Simulation summary

- V₆RhPd (space group Pm-3, cubic): DFT (LDA) formation energy from the elements -0.25 eV per atom
- Ti₂ZnAl₃ (space group R-3m, rhombohedral): DFT (r2SCAN) formation energy from the elements -0.40 eV per atom
- MgAuO₂ (space group C2/m, monoclinic): DFT (PBEsol) formation energy from the elements -1.18 eV per atom
- Sr₃Al₂Se₆ (space group I4/mmm, tetragonal): TM formation energy from the elements -1.44 eV per atom
- BeZn₃STe₃ (space group R3m, rhombohedral): r2SCAN+D3(BJ)-ATM formation energy from the elements -0.60 eV per atom
- SrNbNO2 (space group I4cm): hybrid DFT (HSE06) formation energy from the elements -2.36 eV per atom
- MgZn₃Se₂Te₂ (space group P3m1, trigonal): DFT (PBEsol) formation energy from the elements -0.58 eV per atom
- Mg₂Si₂PSb₃ (space group C2, monoclinic): optB86b-vdW formation energy from the elements -0.11 eV per atom
- Nb₅WSn₂ (space group P-4m2, tetragonal): DFT (r2SCAN) formation energy from the elements -0.16 eV per atom
- Al₅NAs₄ (space group Imm2, orthorhombic): optB86b-vdW (remark: doubtful: it includes the strain energy of another functional's geometry) formation energy from the elements -0.54 eV per atom
- InCdBiBr4Cl2 (space group C2): hybrid DFT (HSE06) formation energy from the elements -0.97 eV per atom
- Ag₅Sn₂ (space group P4/mmm, tetragonal): MACE-MPA-0 (machine-learned potential) formation energy from the elements 0.05 eV per atom
- LaPdCuZn (space group R3m, rhombohedral): r2SCAN+D3(BJ)-ATM+SOC formation energy from the elements -0.49 eV per atom
- stannite Ag₂ZnSiSe₄: r2SCAN+D3(BJ)-ATM formation energy from the elements -0.42 eV per atom
- SrZnF₄ (space group I4₁/a, tetragonal): DFT (PBEsol) formation energy from the elements -3.12 eV per atom
- MoNi₆Zn (space group P4/mmm, tetragonal): MACE-MPA-0 (machine-learned potential) formation energy from the elements -0.14 eV per atom
- CaLaAg2 (space group Fm-3m): hybrid DFT (HSE06) formation energy from the elements -0.30 eV per atom
- GaAlBiSb (space group Cc): PET-MAD-S 1.6 (machine-learned potential) formation energy from the elements -0.12 eV per atom
- Ba₂SrO₃ (space group Immm, orthorhombic): SevenNet-0 (machine-learned potential) formation energy from the elements -2.61 eV per atom
- Pd₉AlIn₂ (space group Immm, orthorhombic): DFT (PBEsol) formation energy from the elements -0.52 eV per atom
- ordered Sn₀.₇Si₀.₃ (space group R3m, rhombohedral): DFT (LDA) formation energy from the elements 0.11 eV per atom
- Bi₄TeSO₁₂ (space group C222, orthorhombic): MACE-MPA-0+D3(BJ) (machine-learned potential) formation energy from the elements -1.48 eV per atom
- ScCuOTe (space group P4/nmm, tetragonal): LAK (remark: doubtful: it includes the strain energy of another functional's geometry) formation energy from the elements -1.80 eV per atom
- RbIrS2 (space group R-3m): DFT (r2SCAN) formation energy from the elements -0.86 eV per atom
- Nb₃S₃SeTe₂ (space group Cm, monoclinic): HSE06+D3(BJ) (remark: doubtful: it includes the strain energy of another functional's geometry) formation energy from the elements -0.94 eV per atom
- CsKLi₂Sn₂S₄ (space group Cm, monoclinic): MACE-MPA-0 (machine-learned potential) formation energy from the elements -0.96 eV per atom
- TiWN₂ (space group P-6m2, hexagonal): r2SCAN+SOC formation energy from the elements -0.93 eV per atom
- K₂HSeI (space group P2₁/m, monoclinic): DFT (LDA) formation energy from the elements -1.25 eV per atom
- Gd₃CsNa₂S₆ (space group C2/m, monoclinic): DFT (r2SCAN) formation energy from the elements -2.05 eV per atom
- CuNiSb2 (space group P-3m1): vdW-DF-C09 formation energy from the elements -0.03 eV per atom
- PdIrGeSi (space group P4mm, tetragonal): DFT (LDA) formation energy from the elements -0.30 eV per atom
- NiAlAs (space group F-43m, cubic): hybrid DFT (HSE06) formation energy from the elements -0.53 eV per atom